DFT results

1. PbHfS₃ (space group Pnma), (010) surface, 7.6 Å thin film: PBE EA 4.33 eV